Simulation summary

PBEsol predicts that a lithium atom occupying a palladium lattice site (site 3 of 3) in Y3Pd2Cu (P-3m1) (1 in 12) has a ΔE_sub of 1.75 eV.
r2SCAN+D3(BJ)-ATM gives Te substituting for I in NbSe2IBr (P-1) (1 in 6) a ΔE_sub of 1.45 eV.
HSE06 gives an iodine atom occupying a chlorine lattice site in RbNbCl6 (R-3m) (1 in 24) (remark: doubtful: it includes the strain energy of another functional's geometry) a ΔE_sub of 0.89 eV.
TM predicts that Se substituting for S (site 1 of 6) in Sb2S3 (P-1) (1 in 24) (remark: doubtful: it includes the strain energy of another functional's geometry) has a ΔE_sub of 0.21 eV.
rMS-RPBEl predicts that an arsenic atom occupying a selenium lattice site (site 1 of 5) in TaW3Se5Te3 (P3m1) (1 in 15) (remark: doubtful: it includes the strain energy of another functional's geometry) has a ΔE_sub of 1.29 eV.
r2SCAN+rVV10 gives an oxygen atom occupying a nitrogen lattice site (site 1 of 6) in YSc3In2N6 (P3m1) (1 in 24) (remark: doubtful: it includes the strain energy of another functional's geometry) a ΔE_sub of -2.96 eV.
r2SCAN gives In substituting for Ag in Ru2NiAg (Cmmm) (1 in 9) a ΔE_sub of -0.81 eV.
HSE06 gives an arsenic atom occupying a selenium lattice site (site 1 of 4) in Sn3Ge5Se5Te3 (Cm) (1 in 10) (remark: doubtful: it includes the strain energy of another functional's geometry) a ΔE_sub of 1.44 eV.
PBEsol predicts that a tin atom occupying a bismuth lattice site in Sc2Zr2BiAs (I4mm) (1 in 5) has a ΔE_sub of -0.20 eV.
r2SCAN gives a platinum atom occupying a copper lattice site in CaCu2Ga3 (P6/mmm) (1 in 12) a ΔE_sub of -1.29 eV.
r2SCAN gives an aluminum atom occupying a germanium lattice site (site 3 of 3) in Ca2TaPt3Ge4 (C222) (1 in 12) a ΔE_sub of 0.62 eV.
r2SCAN gives an aluminum atom occupying a zinc lattice site in Sr3ZnN (R-3m) (1 in 7) a ΔE_sub of -0.16 eV.
r2SCAN gives a zinc atom occupying a nickel lattice site (4-fold site) in Ni5B3 (Fmmm) (1 in 20) a ΔE_sub of 1.10 eV.
PBEsol gives a strontium atom occupying a molybdenum lattice site in A15 Mo3Ge (1 in 24) a ΔE_sub of 4.02 eV.
SevenNet-l3i5 (machine-learned potential) predicts that Sn substituting for Si in Y4SiPTe2 (P2/m) (1 in 4) has a ΔE_sub of 0.33 eV.
AM05 predicts that an iodine atom occupying a tellurium lattice site in Pd7GaAs2Te2 (I4/mmm) (1 in 4) (remark: doubtful: it includes the strain energy of another functional's geometry) has a ΔE_sub of 0.36 eV.
SevenNet-l3i5 (machine-learned potential) gives Zr substituting for Np in NpIn3 (Pm-3m) (1 in 8) a ΔE_sub of -0.79 eV.
PBEsol predicts that an iodine atom occupying a tellurium lattice site in beryllium telluride (P42/mnm) (1 in 16) has a ΔE_sub of 1.70 eV.
PET-OMat-S (machine-learned potential) gives a chromium atom occupying a platinum lattice site (site 1 of 3) in Pt3Al (P4/mbm) (1 in 24) a ΔE_sub of 0.42 eV.
r2SCAN gives N substituting for O (next to 3 Cd and 1 Zn) in CdZnO2 (R3m) (1 in 16) a ΔE_sub of 4.68 eV.
PBEsol gives a nickel atom occupying a calcium lattice site in calcium fluoride (Fm-3m) (1 in 8) (remark: doubtful: the run may have ended in a false, metastable or unconverged electronic or spin state) a ΔE_sub of 8.60 eV.
PBEsol predicts that a lead atom occupying a silver lattice site in Rb2AgBr3 (Pnma) (1 in 8) (remark: doubtful) has a ΔE_sub of 1.12 eV.
MACE-MPA-0 (machine-learned potential) predicts that an iridium atom occupying a cobalt lattice site in Co2HfSi2 (I4/mmm) (1 in 10) has a ΔE_sub of -0.22 eV.
PBEsol gives Mo substituting for Ta (site 2 of 2) in TaNbP2 (C2) (1 in 9) a ΔE_sub of 0.55 eV.